DFT results

compound  case  theory  remark  Cartesian spring constant between the bonded atoms along the internuclear axis [eV/Å²]  portion of the band attributable to the stated motion [%]
InGaZnO<sub>4</sub> (amorphous, surface OH: 6.9 nm⁻²)  band of the Ga-O stretch of O bonded to Al, Ga and In (mixed with the Al-O stretch of O bonded to Al, Ga and In; skeletal bend at In bonded to five O; one mode per cell) at the reacting site before the step O-H* + O-AlMe2* → (O)2AlMe* + CH4 (earlier: AlMe3 monomer binds at O-H and loses Me as CH4), slab model with a cell area of 1.2 nm²  r2SCAN+rVV10  one small patch, and a learned potential made the glass; noisy force constants  15.9  35